Al3InO6 (space group R32, no. 155), under biaxial strain of -2% in the (0001) plane
functional: PBEsol
E(ε) − E(0): 12.47 meV atom⁻¹
average in-plane stress (tensile positive): -10.55 GPa

CdS (space group P63mc), +0.5% biaxial strain in the (10-10) plane
functional: Stillinger-Weber (force field)
E(ε) − E(0): 0.512 meV atom⁻¹
average in-plane stress (tensile positive): 0.673 GPa